Crystal, Space group, Case, Functional, Result
MoVSe4, #187, "neutral vanadium on the Mo site, 24-atom cell", r2SCAN+D3(BJ), N(E) within ~0.4 eV of EF 0.265 states/eV per atom; spin polarization near the Fermi level -9.26 %; total magnetic moment per cell 4.663 Bohr magnetons; max. atomic spin moment ms 1.109 Bohr magnetons
D88 Zr5Si3, -, "Cr_Zr (8-fold site), 5% Cr", LDA, N(E) within ~0.4 eV of EF 0.587 states/eV per atom